Relaxed structures from a DFT study of N on O's site next to Na on Zn's site in ZnO (P63mc)

They can include metastable forms, forms that only their symmetry keeps from distorting, and reference structures, such as a clean host or a free molecule. Many lattices were held, and may come from another functional. Learned potentials proposed many of the starting structures, and made any amorphous part.

A supercell with the defect (1 N, 1 Na, 35 O and 35 Zn atoms, charge +2, net moment 2 μB), relaxed in r2SCAN:
72
Lattice="1.6177 -8.4059 -5.2115 -1.6177 8.4059 -5.2115 9.7063 0 -5.2115" pbc="T T T"
O 8.106 -0.913 -13.664
Zn 8.083 0.945 -13.057
Zn 9.692 -1.865 -13.049
O 8.118 -4.706 -11.092
O 6.488 -1.883 -11.08
O 9.655 -1.898 -11.071
O 4.893 0.849 -11.07
O 8.102 0.917 -11.08
O 6.47 3.678 -11.104
O 8.073 6.569 -11.047
Zn 3.311 1.863 -10.617
Zn 4.906 4.673 -10.5
Zn 9.665 -3.793 -10.412
Zn 6.63 -3.684 -10.404
Zn 1.605 -0.972 -10.434
Zn 4.868 -0.984 -10.419
Zn 8.065 -0.922 -10.422
Zn 6.426 1.833 -10.448
Zn 7.937 4.74 -10.416
Zn 9.296 2.107 -10.254
O 3.3 1.863 -8.561
O 8.1 -6.538 -8.477
O 6.461 -3.75 -8.482
O 9.704 -3.702 -8.455
O 4.859 -0.955 -8.467
O 8.09 -0.923 -8.465
O 6.502 1.872 -8.493
O 1.618 4.689 -8.461
O 4.931 4.706 -8.527
O 8.103 4.676 -8.457
O 3.216 -3.699 -8.355
O 1.627 -0.94 -8.417
Zn 1.642 0.966 -8.392
O -0.002 1.915 -8.407
O 4.824 -6.589 -8.152
Zn 3.298 3.756 -8.167
Zn 4.852 -4.697 -7.853
Zn 8.091 -4.687 -7.855
Zn 6.508 -7.487 -7.838
Zn 1.598 -4.646 -7.754
Zn 6.473 -1.873 -7.85
Zn 9.661 -1.857 -7.786
Zn 3.268 -1.817 -7.769
Zn 4.89 0.924 -7.836
Zn 8.05 0.912 -7.783
Zn 6.484 3.719 -7.848
Zn -0.001 3.786 -7.816
Zn 1.67 6.546 -7.802
Zn 4.879 6.545 -7.841
N 3.534 3.667 -6.121
O 6.546 -1.893 -5.892
O 4.937 0.821 -5.921
O 1.627 -4.622 -5.804
O 4.876 -4.636 -5.835
O 3.239 -1.807 -5.793
O 8.088 0.96 -5.837
O -0.139 3.796 -5.846
O 1.608 6.515 -5.838
O 3.186 -7.468 -5.678
O 2.513 3.213 -5.547
Zn 1.532 -6.472 -5.203
Zn 3.278 -3.736 -5.242
Zn 4.976 -0.97 -5.227
Zn 8.078 -0.887 -5.207
Zn 6.399 1.834 -5.239
Zn 1.553 -1.452 -5.021
Na 3.013 1.126 -5.016
Zn 1.283 4.812 -5.032
O 4.872 -0.952 -3.258
O 1.621 -0.907 -3.203
O -0.001 1.878 -3.204
Zn 1.569 0.943 -2.459

A supercell with the defect (1 N, 1 Na, 35 O and 35 Zn atoms, charge +2, net moment 2 μB), relaxed in HSE06:
72
Lattice="1.6177 -8.4059 -5.2115 -1.6177 8.4059 -5.2115 9.7063 0 -5.2115" pbc="T T T"
O 8.105 -0.913 -13.662
Zn 8.086 0.944 -13.056
Zn 9.692 -1.864 -13.049
O 8.114 -4.706 -11.089
O 6.487 -1.881 -11.078
O 9.66 -1.895 -11.069
O 4.896 0.85 -11.063
O 8.105 0.922 -11.076
O 6.47 3.682 -11.101
O 8.072 6.568 -11.049
Zn 3.31 1.861 -10.621
Zn 4.907 4.675 -10.498
Zn 9.664 -3.792 -10.419
Zn 6.639 -3.676 -10.396
Zn 1.601 -0.971 -10.438
Zn 4.867 -0.983 -10.416
Zn 8.067 -0.919 -10.424
Zn 6.428 1.836 -10.446
Zn 7.941 4.74 -10.418
O 3.298 1.862 -8.563
O 8.101 -6.54 -8.474
O 6.463 -3.75 -8.476
O 9.703 -3.702 -8.459
O 4.857 -0.957 -8.464
O 8.088 -0.923 -8.466
O 6.502 1.873 -8.491
O 1.615 4.691 -8.464
O 4.928 4.706 -8.523
O 8.102 4.677 -8.457
O 3.216 -3.701 -8.362
O 1.624 -0.937 -8.421
Zn 1.642 0.968 -8.404
O 0 1.913 -8.411
Zn 3.294 3.755 -8.191
O 4.826 -6.586 -8.13
Zn 8.093 -4.689 -7.854
Zn 6.512 -7.488 -7.828
Zn 4.853 -4.691 -7.842
Zn 1.598 -4.645 -7.759
Zn 6.473 -1.872 -7.847
Zn 9.658 -1.858 -7.79
Zn 3.263 -1.818 -7.775
Zn 4.888 0.924 -7.837
Zn 8.049 0.913 -7.786
Zn 6.482 3.72 -7.847
Zn -0.004 3.784 -7.82
Zn 1.669 6.547 -7.804
Zn 4.876 6.546 -7.842
N 3.518 3.652 -6.109
O 6.544 -1.894 -5.889
O 4.943 0.817 -5.922
O 1.623 -4.623 -5.809
O 4.875 -4.635 -5.823
O 3.234 -1.812 -5.798
O 8.089 0.958 -5.838
O -0.136 3.796 -5.846
O 1.605 6.516 -5.837
O 3.185 -7.468 -5.677
O 2.506 3.187 -5.565
Zn 1.531 -6.473 -5.208
Zn 3.272 -3.739 -5.245
Zn 4.971 -0.974 -5.231
Zn 8.078 -0.888 -5.207
Zn 6.404 1.833 -5.239
Zn 1.556 -1.445 -5.024
Na 3.048 1.127 -4.986
Zn -0.405 2.11 -5.044
Zn 1.286 4.813 -5.038
O 4.869 -0.949 -3.259
O 1.619 -0.905 -3.207
O 0 1.878 -3.206
Zn 1.568 0.942 -2.461

A supercell with the defect (1 N, 1 Na, 35 O and 35 Zn atoms, charge +2, net moment 2 μB), relaxed in PBEsol:
72
Lattice="1.6177 -8.4059 -5.2115 -1.6177 8.4059 -5.2115 9.7063 0 -5.2115" pbc="T T T"
O 8.107 -0.915 -13.663
Zn 8.079 0.942 -13.058
Zn 9.695 -1.864 -13.049
O 8.127 -4.708 -11.093
O 6.494 -1.875 -11.081
O 9.659 -1.897 -11.071
O 4.888 0.851 -11.071
O 8.095 0.914 -11.082
O 6.469 3.678 -11.106
O 8.071 6.565 -11.045
Zn 3.309 1.865 -10.61
Zn 4.901 4.669 -10.5
Zn 9.67 -3.791 -10.408
Zn 6.634 -3.682 -10.414
Zn 1.601 -0.969 -10.436
Zn 4.87 -0.984 -10.42
Zn 8.072 -0.923 -10.417
Zn 6.422 1.834 -10.449
Zn 7.936 4.736 -10.416
Zn 9.272 2.112 -10.243
O 3.3 1.864 -8.556
O 8.095 -6.542 -8.478
O 6.459 -3.753 -8.489
O 9.702 -3.708 -8.451
O 4.858 -0.958 -8.469
O 8.088 -0.927 -8.463
O 6.5 1.871 -8.495
O 1.62 4.682 -8.46
O 4.936 4.706 -8.531
O 8.102 4.677 -8.457
O 1.627 -0.939 -8.418
Zn 1.637 0.969 -8.408
O -0.008 1.913 -8.412
O 3.21 -3.696 -8.346
O 4.821 -6.59 -8.168
Zn 3.305 3.757 -8.145
Zn 4.848 -4.699 -7.86
Zn 8.086 -4.69 -7.858
Zn 6.5 -7.488 -7.839
Zn 1.594 -4.648 -7.752
Zn 6.471 -1.879 -7.849
Zn 9.657 -1.862 -7.783
Zn 3.267 -1.814 -7.765
Zn 4.893 0.918 -7.839
Zn 8.046 0.909 -7.782
Zn 6.486 3.716 -7.848
Zn -0.001 3.782 -7.818
Zn 1.672 6.539 -7.8
Zn 4.88 6.543 -7.841
N 3.55 3.701 -6.132
O 6.544 -1.898 -5.893
O 4.949 0.815 -5.926
O 1.628 -4.625 -5.803
O 4.875 -4.64 -5.845
O 3.246 -1.814 -5.792
O 8.088 0.954 -5.837
O -0.134 3.791 -5.847
O 1.607 6.522 -5.837
O 3.188 -7.467 -5.688
O 2.539 3.279 -5.511
Zn 1.531 -6.476 -5.209
Zn 3.281 -3.743 -5.238
Zn 4.978 -0.972 -5.221
Zn 8.076 -0.892 -5.206
Zn 6.403 1.834 -5.239
Na 3.009 1.154 -5.055
Zn 1.56 -1.472 -5.01
Zn 1.263 4.831 -5.02
O 4.872 -0.954 -3.255
O 1.62 -0.92 -3.193
O -0.007 1.876 -3.198
Zn 1.571 0.937 -2.471

A supercell with the defect (1 N, 1 Na, 35 O and 35 Zn atoms, charge +2, net moment 2 μB), relaxed in RPBE:
72
Lattice="1.6177 -8.4059 -5.2115 -1.6177 8.4059 -5.2115 9.7063 0 -5.2115" pbc="T T T"
O 8.103 -0.912 -13.68
Zn 9.686 -1.869 -13.069
Zn 8.079 0.941 -13.063
O 8.094 -4.708 -11.103
O 6.466 -1.906 -11.079
O 9.616 -1.906 -11.095
O 4.892 0.862 -11.081
O 8.123 0.892 -11.087
O 6.476 3.677 -11.111
O 8.1 6.582 -11.037
Zn 3.316 1.87 -10.572
Zn 6.45 1.826 -10.461
Zn 4.905 4.666 -10.5
Zn 9.647 -3.802 -10.426
Zn 6.565 -3.726 -10.419
Zn 4.863 -0.973 -10.423
Zn 1.625 -0.95 -10.387
Zn 8.038 -0.942 -10.41
Zn 7.945 4.741 -10.424
O 8.111 -6.523 -8.48
O 6.456 -3.747 -8.486
O 9.707 -3.676 -8.464
O 4.866 -0.938 -8.468
O 8.099 -0.913 -8.456
O 3.304 1.873 -8.529
O 6.509 1.869 -8.501
O 1.624 4.709 -8.457
O 4.934 4.71 -8.523
O 8.118 4.671 -8.463
O 3.232 -3.692 -8.36
O 1.634 -0.921 -8.363
O 0.006 1.922 -8.368
Zn 1.652 0.985 -8.268
O 4.826 -6.587 -8.236
Zn 3.297 3.775 -8.125
Zn 6.503 -7.461 -7.858
Zn 4.857 -4.712 -7.862
Zn 8.097 -4.667 -7.865
Zn 6.479 -1.872 -7.861
Zn 6.493 3.717 -7.859
Zn 1.614 -4.657 -7.76
Zn 3.288 -1.815 -7.758
Zn 9.688 -1.829 -7.782
Zn 4.903 0.935 -7.816
Zn 8.075 0.934 -7.789
Zn -0.001 3.811 -7.829
Zn 1.662 6.575 -7.81
Zn 4.879 6.552 -7.84
N 3.497 3.576 -6.098
O 6.558 -1.895 -5.9
O 4.888 0.845 -5.898
O -0.13 3.794 -5.861
O 1.632 -4.614 -5.801
O 4.871 -4.636 -5.844
O 3.239 -1.769 -5.782
O 8.093 0.985 -5.835
O 1.608 6.518 -5.841
O 3.196 -7.457 -5.676
O 2.463 3.095 -5.552
Zn 1.551 -6.466 -5.172
Zn 3.286 -3.712 -5.241
Zn 5.002 -0.959 -5.223
Zn 8.09 -0.873 -5.226
Zn 6.381 1.835 -5.242
Zn 1.513 -1.464 -5.051
Zn -0.347 2.074 -5.087
Na 2.917 0.971 -5.036
Zn 1.299 4.804 -5.042
O 4.878 -0.937 -3.256
O 1.63 -0.873 -3.238
O 0.027 1.875 -3.229
Zn 1.59 0.962 -2.445
